Crystal	Case	Method	Remark	Minimum Mg-N distance from the solute [angstrom]	Minimum Mg-Mo distance from the solute [angstrom]	Minimum Mg-Si distance from the solute [angstrom]	Bader charge on the Mg solute atom [e]	Voronoi volume of the Mg solute [Å³]
magnesium at the coincidence-lattice interface of molybdenum (110) with the (0001) face of β-phase Si3N4	preferred site, area per solute 1.05 nm², surface cell ratio 15:2, relative rotation 19.5°, residual Si3N4 strain 3.6% / 1.5%	DFT-r2SCAN	an idealized interface, with no sites tried inside the Si3N4	2.13	2.67	2.70	1.66	15.1